Computed values

Sb4Se3 (#12), P atom occupying a Se lattice site (site 3 of 3), sublattice concentration 1/18 | PET-OMAD-S (machine-learned potential) (remark: doubtful: it includes the strain energy of another functional's geometry) | ΔE_sub: 0.7 eV
Sn2GeS2Se4 (P3m1), Bi substituting for Sn (next to 3 S and 3 Se), 1 in 8 | r²SCAN+D3(BJ)-ATM | ΔE_sub: 1.3 eV
Mg2Y3Au3In (Cm), Ga substituting for Au (next to 2 In, 4 Mg and 3 Y), 1 in 9 | r2SCAN | ΔE_sub: 0.7 eV
WO2 (Fm-3m), Sc substituting for W, 1 in 8 | r²SCAN+SOC | ΔE_sub: -7.3 eV
TiIrSi (P31m), W substituting for Ti, 1 in 9 | r2SCAN | ΔE_sub: 2.3 eV
C40 CrSi2, Pd atom occupying a Si lattice site, sublattice concentration 1/18 | optB88-vdW (remark: doubtful: it includes the strain energy of another functional's geometry) | ΔE_sub: 1.0 eV
Ta2Mn3Ge (#166), Mo atom occupying a Ta lattice site, sublattice concentration 1/8 | PET-OMat-S (machine-learned potential) | ΔE_sub: 0.4 eV
CrFeNi14 (#123), Pd atom occupying a Ni lattice site (site 1 of 5), sublattice concentration 1/28 | r²SCAN+rVV10 | ΔE_sub: 0.2 eV
alpha-V2O5 (Pmmn), Te substituting for V, 1 in 8 | optPBE-vdW | ΔE_sub: 6.4 eV
Ti7WC6N2 (#6), Pb atom occupying a Ti lattice site (site 1 of 7), sublattice concentration 1/14 | PBEsol (remark: doubtful: two programs disagree under PBEsol) | ΔE_sub: 9.3 eV
CrRh2Sb (I4/mmm), Mo substituting for Cr, 1 in 8 | PBEsol | ΔE_sub: 0.7 eV
ordered K0.25Li0.75TaO3 (#204), N atom occupying an O lattice site, sublattice concentration 1/24 | PBEsol | ΔE_sub: 5.4 eV
Ta2O5 (#65), Mg atom occupying a Ta lattice site, sublattice concentration 1/8 | MACE-MPA-0 (machine-learned potential) | ΔE_sub: 7.1 eV
Fe11Si5 (#221), Li atom occupying a Fe lattice site (next to 8 Fe), sublattice concentration 1/22 | r2SCAN | ΔE_sub: 1.0 eV
Li2O (Pnma), Cd substituting for Li (3-fold site), 1 in 32 | vdW-DF-cx (remark: doubtful: it includes the strain energy of another functional's geometry) | ΔE_sub: 4.4 eV
triclinic TlSbS2, P atom occupying a S lattice site (site 4 of 4), sublattice concentration 1/16 | PET-OMat-S (machine-learned potential) | ΔE_sub: 1.6 eV
BaAu2In (#166), Sr atom occupying a Ba lattice site, sublattice concentration 1/8 | optB88-vdW (remark: doubtful: it includes the strain energy of another functional's geometry) | ΔE_sub: 0.1 eV
Ta4FeP (#124), Pt atom occupying a Fe lattice site, sublattice concentration 1/4 | vdW-DF-cx (remark: doubtful: it includes the strain energy of another functional's geometry) | ΔE_sub: -0.4 eV
Sc3VO7 (#20), Mo atom occupying a vanadium lattice site, sublattice concentration 1/4 | HSE06 (remark: doubtful: it includes the strain energy of another functional's geometry) | ΔE_sub: 1.7 eV
HfTaSnS6 (P3m1), F substituting for S (site 3 of 6), 1 in 24 | rVV10 | ΔE_sub: -2.0 eV
δ-WN (P-6m2), Rh substituting for W, 1 in 18 | r²SCAN+rVV10 | ΔE_sub: -0.3 eV
LaCo2BP (#107), K atom occupying a La lattice site, sublattice concentration 1/5 | r²SCAN+SOC | ΔE_sub: 2.4 eV
BeZn3Se4 (#215), Te atom occupying a Se lattice site, sublattice concentration 1/16 | PET-OMat-S (machine-learned potential) | ΔE_sub: 0.7 eV
V2CS (#166), Se atom occupying a S lattice site, sublattice concentration 1/7 | LDA (remark: doubtful: it includes the strain energy of another functional's geometry) | ΔE_sub: 1.1 eV
Cu3Zn (#139), Li atom occupying a Zn lattice site, sublattice concentration 1/9 | HSE06 | ΔE_sub: 0.2 eV
Cu4Sn3Bi (#25), Pb atom occupying a Bi lattice site, sublattice concentration 1/4 | PBEsol | ΔE_sub: 0.1 eV
TiWMo2Si8 (#123), Fe atom occupying a Mo lattice site, sublattice concentration 1/8 | HSE06 | ΔE_sub: 2.7 eV
HfNb3C4 (Cmmm), Ta substituting for Nb (site 1 of 2), 1 in 12 | LDA (remark: doubtful: it includes the strain energy of another functional's geometry) | ΔE_sub: -0.2 eV
SrPt2GaAl (#119), Ir atom occupying a Pt lattice site, sublattice concentration 1/10 | HSE06 | ΔE_sub: 0.9 eV
InSbSe, Te atom occupying a Sb lattice site (site 2 of 2) in a sheet, sublattice concentration 1/12 | r2SCAN (remark: doubtful) | ΔE_sub: 0.7 eV
Mn (Fm-3m), Zn substituting for Mn, 1 in 27 | MACE-MPA-0 (machine-learned potential) | ΔE_sub: 0.3 eV
SrGaSi (#187), Zn atom occupying a Ga lattice site, sublattice concentration 1/8 | HSE06 | ΔE_sub: -0.1 eV